Relaxed structures from a DFT study of the As vacancy at the Ga core of the perfect 60° dislocation in GaAs (F-43m)

They can include metastable forms and reference structures, such as a clean host or a free molecule. Learned potentials proposed many of the starting structures, and made any amorphous part.

The defect in the dipole's cell (As287Ga288, charge +1), relaxed in r2SCAN:
575
Lattice="18.9511 -19.7375 -0.8986 22.6495 19.7375 0.508 0 0 16.0337" pbc="T T T"
As 24.91 -0.361 -0.234
As 23.06 -3.666 -0.003
Ga 18.345 -2.872 -0.012
Ga 25.378 -2.799 -0.026
Ga 23.209 -6.132 0.127
As 16.102 -3.747 0.08
As 20.638 -16.854 0.211
Ga 23.02 -16.013 0.205
As 23.19 -13.544 0.235
Ga 25.556 -12.745 0.248
As 25.616 -10.25 0.226
Ga 20.938 -9.431 0.217
As 20.896 -6.968 0.154
As 27.976 -6.878 0.193
Ga 16.272 -6.19 0.219
As 30.375 -3.427 0.185
Ga 16.106 -16.032 0.265
As 16.268 -13.577 0.327
Ga 18.576 -12.731 0.263
As 18.63 -10.273 0.264
Ga 27.961 -9.403 0.261
Ga 30.323 -5.969 0.274
Ga 14.065 -9.484 0.386
As 14.014 -7.06 0.387
Ga 11.646 -3.019 0.406
As 11.137 -0.646 0.381
As 11.78 -10.296 0.515
Ga 32.847 -2.802 0.501
Ga 9.477 -6.376 0.619
As 7.165 -7.062 0.724
As 9.473 -3.992 0.746
As 40.42 -0.432 0.663
Ga 35.914 0.445 0.707
As 33.468 -0.362 0.783
As 36.435 2.869 0.839
Ga 5.174 -2.854 0.878
Ga 1.193 0.446 1.047
Ga 34.428 7.035 0.969
As 5.708 -0.437 1.073
Ga 8.132 0.337 1.067
As 8.817 2.75 1.138
Ga 32.084 3.957 1.064
As 32.116 6.346 1.063
As 29.863 3.085 1.164
As 11.312 6.009 1.249
Ga 27.57 7.037 1.224
Ga 29.814 10.264 1.161
Ga 11.353 3.459 1.266
Ga 13.65 6.925 1.327
As 13.659 9.444 1.275
As 27.527 9.467 1.254
Ga 16.003 10.267 1.349
Ga 25.336 13.588 1.341
Ga 25.427 3.789 1.435
As 18.402 6.152 1.41
As 25.294 6.223 1.373
Ga 20.709 6.983 1.407
As 20.668 9.446 1.379
Ga 22.971 10.286 1.353
As 23.03 12.744 1.382
As 16.069 12.755 1.354
Ga 18.426 13.553 1.396
As 25.508 16.042 1.423
As 14.446 -0.536 1.545
As 16.25 2.836 1.464
As 23.202 2.873 1.517
Ga 18.556 3.686 1.494
As 18.624 16.02 1.456
Ga 20.994 16.865 1.465
As 21.384 -0.423 1.745
Ga 16.681 0.39 1.666
Ga 23.654 0.433 1.71
As 28.263 -0.364 1.793
As 19.535 -3.701 2.012
As 26.627 -3.635 2.044
Ga 21.822 -2.863 1.969
Ga 19.714 -6.158 2.15
Ga 14.934 -2.921 2.065
Ga 28.982 -2.747 2.123
Ga 30.234 0.897 2.125
Ga 19.525 -16.016 2.22
Ga 22.038 -12.721 2.238
As 22.098 -10.255 2.225
Ga 24.431 -9.433 2.219
As 17.431 -7.003 2.223
As 24.402 -6.957 2.152
Ga 26.733 -6.109 2.176
As 17.185 -16.879 2.258
As 19.706 -13.557 2.262
Ga 15.177 -12.726 2.347
As 29.118 -10.303 2.286
Ga 17.488 -9.452 2.273
As 31.486 -6.89 2.308
As 15.202 -10.291 2.375
Ga 12.874 -6.265 2.408
As 12.749 -3.852 2.393
Ga 10.637 -9.525 2.542
Ga 33.861 -6.133 2.457
As 34.026 -3.648 2.51
As 10.616 -7.126 2.599
Ga 36.45 -2.876 2.568
As 36.966 -0.44 2.695
Ga 39.346 0.423 2.676
Ga 6.079 -6.213 2.752
Ga 8.465 -3.093 2.791
Ga 32.535 0.739 2.829
As 6.163 -3.78 2.857
Ga 35.453 3.793 2.872
As 2.268 -0.412 3.046
As 33.167 3.083 3.007
As 35.535 6.213 2.951
As 9.046 -0.725 3.095
Ga 4.646 0.442 3.075
As 5.197 2.871 3.107
Ga 7.647 3.631 3.135
Ga 30.986 7.107 3.095
As 30.962 9.51 3.15
Ga 28.748 3.899 3.181
As 7.756 6.124 3.159
As 28.707 6.306 3.237
Ga 10.136 6.904 3.23
As 12.663 2.709 3.309
Ga 12.492 10.322 3.259
Ga 26.399 10.293 3.274
As 26.432 12.733 3.327
Ga 13.147 0.242 3.429
As 26.582 2.911 3.429
Ga 14.986 3.638 3.424
As 14.875 6.122 3.355
As 21.876 6.164 3.419
Ga 17.204 6.964 3.4
Ga 24.151 7.028 3.376
As 17.181 9.441 3.362
As 24.107 9.473 3.356
Ga 19.508 10.263 3.382
As 19.576 12.73 3.398
Ga 21.902 13.57 3.394
Ga 24.436 16.89 3.441
As 19.76 2.86 3.527
Ga 22.037 3.705 3.502
As 22.1 16.029 3.46
As 17.903 -0.439 3.716
Ga 20.171 0.414 3.708
Ga 27.055 0.488 3.73
As 24.823 -0.425 3.776
As 23.028 -3.696 4.01
Ga 18.347 -2.873 3.994
Ga 25.343 -2.86 4.006
Ga 23.194 -6.159 4.141
As 16.103 -3.747 4.087
As 20.634 -16.855 4.219
Ga 23.016 -16.017 4.214
As 23.185 -13.55 4.243
As 25.609 -10.264 4.235
Ga 20.933 -9.443 4.227
As 20.883 -6.981 4.165
As 27.965 -6.911 4.208
Ga 16.275 -6.189 4.227
As 30.349 -3.443 4.201
Ga 16.111 -16.035 4.278
As 16.271 -13.58 4.338
Ga 25.552 -12.754 4.258
Ga 18.576 -12.736 4.274
As 18.626 -10.278 4.274
Ga 27.958 -9.428 4.275
Ga 30.312 -5.994 4.281
Ga 14.07 -9.481 4.394
As 14.016 -7.057 4.395
Ga 11.647 -3.015 4.417
As 11.136 -0.643 4.39
As 11.784 -10.291 4.524
Ga 32.873 -2.757 4.504
Ga 9.477 -6.37 4.63
As 7.165 -7.054 4.737
As 40.423 -0.432 4.672
Ga 35.904 0.438 4.71
As 9.473 -3.987 4.757
As 33.507 -0.333 4.753
Ga 5.175 -2.857 4.887
As 36.451 2.863 4.854
Ga 32.122 3.965 5.037
Ga 34.436 7.04 4.976
As 5.705 -0.438 5.082
Ga 8.13 0.335 5.077
Ga 1.192 0.445 5.055
As 8.815 2.749 5.146
As 32.122 6.354 5.079
As 29.886 3.109 5.177
Ga 29.814 10.275 5.178
Ga 11.352 3.458 5.274
As 11.31 6.008 5.257
Ga 13.649 6.923 5.336
Ga 27.555 7.073 5.258
As 13.659 9.441 5.283
As 27.52 9.493 5.273
Ga 25.449 3.74 5.428
As 18.4 6.151 5.418
As 25.303 6.189 5.367
Ga 20.707 6.983 5.416
As 20.669 9.446 5.387
Ga 16.003 10.264 5.358
Ga 22.97 10.295 5.365
As 23.029 12.75 5.391
As 16.072 12.751 5.363
Ga 18.428 13.553 5.405
Ga 25.34 13.581 5.351
As 25.51 16.037 5.431
As 16.248 2.834 5.472
As 23.206 2.861 5.52
Ga 18.552 3.685 5.505
As 18.628 16.019 5.467
Ga 20.997 16.865 5.474
As 14.445 -0.538 5.554
Ga 16.68 0.388 5.674
Ga 23.625 0.419 5.739
As 21.362 -0.435 5.756
As 28.269 -0.362 5.781
As 19.524 -3.708 6.024
Ga 21.809 -2.876 5.986
As 26.611 -3.65 6.066
Ga 14.936 -2.922 6.074
Ga 28.96 -2.768 6.128
Ga 30.258 0.896 6.082
Ga 19.525 -16.018 6.232
Ga 22.036 -12.726 6.249
As 22.094 -10.26 6.236
Ga 24.427 -9.442 6.23
As 17.425 -7.008 6.233
As 24.395 -6.967 6.165
Ga 19.708 -6.165 6.162
Ga 26.727 -6.128 6.189
As 17.189 -16.881 6.272
As 19.704 -13.559 6.273
As 29.118 -10.313 6.3
Ga 17.485 -9.456 6.283
As 31.483 -6.894 6.316
Ga 15.174 -12.73 6.356
As 15.199 -10.295 6.385
Ga 12.875 -6.266 6.417
As 12.75 -3.853 6.402
Ga 33.86 -6.133 6.46
As 34.024 -3.65 6.51
Ga 10.637 -9.526 6.551
As 10.616 -7.126 6.608
Ga 36.453 -2.871 6.576
As 36.975 -0.437 6.696
Ga 39.347 0.421 6.686
Ga 6.078 -6.213 6.767
Ga 8.463 -3.092 6.802
Ga 32.562 0.714 6.796
As 6.162 -3.78 6.869
Ga 35.445 3.785 6.875
As 33.159 3.073 7.003
As 35.533 6.207 6.959
As 9.045 -0.724 7.105
As 2.265 -0.411 7.056
Ga 4.643 0.441 7.084
As 5.195 2.869 7.115
Ga 7.646 3.628 7.145
Ga 30.988 7.107 7.11
Ga 28.753 3.898 7.21
As 7.755 6.119 7.169
As 28.708 6.305 7.247
Ga 10.136 6.897 7.241
As 30.963 9.509 7.162
As 12.662 2.708 7.318
Ga 12.491 10.316 7.266
Ga 26.399 10.291 7.302
As 26.431 12.732 7.344
Ga 13.148 0.24 7.439
As 26.585 2.911 7.44
Ga 14.985 3.635 7.434
As 14.875 6.119 7.363
As 21.877 6.16 7.424
Ga 17.203 6.962 7.409
Ga 24.154 7.017 7.37
As 17.181 9.439 7.37
As 24.108 9.465 7.358
Ga 19.508 10.262 7.39
As 19.578 12.73 7.407
Ga 21.903 13.571 7.404
Ga 24.437 16.89 7.448
As 19.761 2.858 7.533
Ga 22.041 3.701 7.51
As 22.102 16.03 7.47
As 17.898 -0.442 7.727
Ga 20.165 0.411 7.724
Ga 27.049 0.489 7.727
As 24.819 -0.426 7.784
As 23.023 -3.698 8.024
Ga 18.345 -2.875 8.008
Ga 25.337 -2.861 8.032
As 16.101 -3.75 8.098
As 20.635 -16.856 8.229
Ga 23.017 -16.018 8.224
As 25.609 -10.265 8.246
Ga 20.93 -9.445 8.238
As 20.88 -6.983 8.176
As 27.964 -6.913 8.22
Ga 16.273 -6.192 8.238
Ga 23.191 -6.161 8.155
As 30.345 -3.441 8.2
Ga 16.103 -16.037 8.287
As 16.266 -13.583 8.349
As 23.186 -13.551 8.253
Ga 25.552 -12.755 8.268
Ga 18.572 -12.738 8.284
As 18.623 -10.281 8.285
Ga 27.957 -9.429 8.286
Ga 30.31 -5.994 8.287
Ga 14.066 -9.486 8.403
As 14.014 -7.062 8.405
Ga 11.647 -3.019 8.426
As 11.137 -0.646 8.398
As 11.781 -10.298 8.533
Ga 32.876 -2.761 8.502
Ga 9.476 -6.375 8.64
As 7.164 -7.062 8.748
As 40.419 -0.431 8.686
As 33.512 -0.343 8.743
Ga 35.904 0.433 8.706
As 9.472 -3.991 8.766
Ga 5.173 -2.855 8.897
As 36.441 2.859 8.862
Ga 32.108 3.949 9.033
Ga 34.428 7.033 8.981
As 5.703 -0.436 9.091
Ga 8.127 0.336 9.086
Ga 1.19 0.444 9.067
As 32.118 6.341 9.092
As 8.814 2.749 9.156
As 29.867 3.124 9.214
Ga 29.813 10.264 9.192
Ga 11.352 3.457 9.284
As 11.31 6.007 9.268
Ga 13.65 6.92 9.343
Ga 27.568 7.032 9.291
As 13.66 9.437 9.29
As 27.526 9.464 9.292
Ga 25.445 3.769 9.434
As 18.402 6.149 9.426
As 25.296 6.205 9.368
Ga 20.708 6.98 9.424
As 20.668 9.444 9.395
Ga 16.004 10.264 9.365
Ga 22.971 10.286 9.37
As 23.03 12.744 9.399
As 16.073 12.752 9.367
Ga 18.428 13.553 9.412
Ga 25.336 13.587 9.361
As 25.508 16.041 9.44
As 16.249 2.833 9.481
As 23.209 2.864 9.525
Ga 18.555 3.683 9.513
As 18.63 16.02 9.474
Ga 20.998 16.866 9.483
As 14.446 -0.54 9.564
Ga 16.68 0.387 9.687
As 21.369 -0.429 9.765
As 28.233 -0.358 9.762
Ga 23.638 0.424 9.762
As 19.529 -3.706 10.036
Ga 21.815 -2.868 10.005
As 26.614 -3.639 10.084
Ga 14.933 -2.926 10.083
Ga 28.963 -2.748 10.126
Ga 30.221 0.886 10.052
Ga 19.526 -16.018 10.24
As 22.096 -10.257 10.245
Ga 24.429 -9.435 10.239
As 17.426 -7.009 10.243
As 24.398 -6.96 10.176
Ga 19.709 -6.162 10.174
Ga 26.728 -6.114 10.199
As 17.186 -16.881 10.28
As 19.706 -13.558 10.281
Ga 22.038 -12.723 10.257
As 29.118 -10.305 10.313
Ga 17.482 -9.458 10.294
As 31.489 -6.898 10.318
Ga 15.165 -12.735 10.366
As 15.194 -10.3 10.394
Ga 12.87 -6.273 10.426
As 12.748 -3.859 10.411
Ga 33.862 -6.134 10.465
As 34.032 -3.649 10.512
Ga 10.63 -9.538 10.56
As 10.613 -7.137 10.618
Ga 36.453 -2.875 10.583
As 36.959 -0.438 10.706
Ga 39.341 0.423 10.7
Ga 32.52 0.714 10.745
Ga 6.077 -6.212 10.774
Ga 8.464 -3.092 10.81
As 6.162 -3.779 10.876
Ga 35.429 3.78 10.882
As 33.144 3.049 11.002
As 35.521 6.198 10.967
As 9.045 -0.724 11.112
As 2.266 -0.411 11.066
Ga 4.644 0.443 11.094
As 5.197 2.871 11.126
Ga 30.972 7.082 11.124
Ga 7.647 3.631 11.155
As 7.756 6.123 11.179
As 30.96 9.488 11.174
As 12.664 2.708 11.327
Ga 28.795 3.801 11.348
As 28.715 6.234 11.282
Ga 10.137 6.903 11.252
Ga 12.494 10.317 11.271
Ga 26.397 10.294 11.303
As 26.43 12.735 11.349
Ga 13.149 0.24 11.448
As 26.561 2.932 11.42
Ga 14.987 3.636 11.442
As 14.876 6.121 11.372
As 21.876 6.16 11.432
Ga 17.204 6.963 11.416
Ga 24.155 7.014 11.384
As 17.181 9.44 11.379
As 24.108 9.464 11.367
Ga 19.508 10.262 11.398
As 19.576 12.729 11.416
Ga 21.902 13.568 11.411
As 19.764 2.857 11.541
Ga 22.044 3.7 11.516
As 22.1 16.028 11.479
Ga 24.435 16.891 11.459
As 17.903 -0.443 11.737
Ga 20.173 0.41 11.735
As 24.863 -0.384 11.786
Ga 27.118 0.545 11.795
As 23.051 -3.673 12.035
Ga 18.341 -2.878 12.017
As 16.097 -3.757 12.106
Ga 25.368 -2.807 12.06
As 20.637 -16.853 12.237
Ga 23.019 -16.014 12.233
Ga 20.937 -9.434 12.247
As 20.893 -6.972 12.186
As 27.971 -6.887 12.23
Ga 16.263 -6.203 12.246
Ga 23.205 -6.136 12.167
As 30.366 -3.46 12.198
Ga 16.107 -16.034 12.295
As 23.189 -13.545 12.262
Ga 18.577 -12.733 12.292
Ga 25.554 -12.746 12.277
As 18.629 -10.275 12.293
As 25.613 -10.253 12.255
Ga 27.957 -9.409 12.297
Ga 30.32 -5.99 12.287
As 16.269 -13.579 12.355
Ga 14.042 -9.512 12.411
As 14.003 -7.081 12.413
Ga 11.647 -3.019 12.433
As 11.138 -0.646 12.406
As 11.753 -10.346 12.539
Ga 32.844 -2.815 12.503
Ga 9.476 -6.374 12.647
As 33.448 -0.359 12.707
As 40.42 -0.433 12.693
Ga 35.898 0.441 12.717
As 7.164 -7.058 12.754
As 9.473 -3.991 12.773
Ga 5.173 -2.855 12.904
As 36.438 2.865 12.868
Ga 31.94 3.778 13.006
Ga 34.371 6.969 12.986
As 5.705 -0.437 13.099
Ga 8.129 0.336 13.093
Ga 1.192 0.446 13.075
As 32.058 6.214 13.092
As 29.813 2.602 13.244
As 8.816 2.749 13.164
Ga 29.811 10.269 13.195
Ga 11.353 3.458 13.292
As 11.312 6.009 13.276
Ga 27.567 7.054 13.279
As 13.659 9.444 13.3
As 27.522 9.479 13.292
Ga 25.447 3.755 13.439
As 18.402 6.15 13.435
As 25.302 6.201 13.381
Ga 13.65 6.925 13.352
Ga 20.709 6.981 13.431
As 20.668 9.444 13.403
Ga 16.003 10.266 13.373
Ga 22.971 10.285 13.378
As 23.029 12.743 13.407
As 16.07 12.754 13.378
Ga 18.426 13.553 13.422
Ga 25.335 13.586 13.367
As 25.508 16.041 13.448
As 16.251 2.834 13.49
As 23.207 2.866 13.535
Ga 18.557 3.684 13.52
As 18.625 16.02 13.485
Ga 20.995 16.864 13.492
As 14.446 -0.539 13.572
Ga 28.511 0.006 13.739
Ga 16.681 0.388 13.694
As 21.387 -0.422 13.776
Ga 23.664 0.426 13.761
As 19.532 -3.702 14.042
Ga 21.818 -2.863 14.004
As 26.762 -3.459 14.074
Ga 14.933 -2.925 14.09
Ga 29.212 -2.393 14.114
Ga 19.53 -16.011 14.248
Ga 24.452 -9.393 14.246
As 17.427 -7.006 14.25
As 24.448 -6.901 14.18
Ga 19.71 -6.158 14.178
Ga 26.783 -5.983 14.199
As 17.189 -16.878 14.286
As 19.713 -13.549 14.289
Ga 22.048 -12.707 14.265
As 29.121 -10.304 14.316
As 22.116 -10.234 14.252
Ga 17.483 -9.454 14.299
As 31.484 -6.886 14.332
Ga 15.17 -12.729 14.369
As 15.195 -10.295 14.401
Ga 12.87 -6.274 14.432
As 12.748 -3.859 14.418
Ga 33.859 -6.131 14.477
As 34.016 -3.646 14.528
Ga 10.629 -9.541 14.562
As 10.613 -7.139 14.622
Ga 36.442 -2.874 14.592
As 36.954 -0.436 14.715
Ga 39.342 0.424 14.703
Ga 6.077 -6.211 14.78
Ga 8.464 -3.092 14.817
Ga 32.974 0.763 14.785
As 6.162 -3.779 14.884
Ga 35.442 3.797 14.885
As 33.113 3.132 15.014
As 35.522 6.213 14.973
As 9.046 -0.725 15.119
As 2.268 -0.411 15.073
Ga 4.646 0.442 15.101
As 5.198 2.871 15.133
Ga 28.768 3.779 15.13
Ga 30.967 7.075 15.104
Ga 7.648 3.631 15.162
As 7.758 6.124 15.186
As 28.715 6.218 15.242
As 30.959 9.483 15.17
As 12.664 2.708 15.335
Ga 10.138 6.904 15.258
Ga 12.493 10.326 15.283
Ga 26.396 10.297 15.307
Ga 14.987 3.637 15.45
As 14.876 6.122 15.381
As 21.876 6.163 15.442
Ga 17.204 6.964 15.425
Ga 24.156 7.014 15.389
As 17.18 9.441 15.388
As 24.108 9.464 15.376
Ga 19.508 10.262 15.406
As 19.575 12.729 15.424
As 26.429 12.737 15.357
Ga 21.902 13.567 15.42
Ga 13.147 0.241 15.455
As 26.539 2.974 15.486
Ga 22.045 3.705 15.522
As 22.101 16.027 15.487
Ga 24.435 16.891 15.466
As 19.765 2.86 15.551
As 17.905 -0.438 15.743
Ga 20.175 0.414 15.736
Ga 27.169 0.581 15.67
